Calculated properties

compound, space group, theory, occupation n_2p per O atom, DOS-weighted average of E − E_VBM over occupied O 2p states [eV]
La2MgIrO6, P21/c, r²SCAN, 4.9, -3.85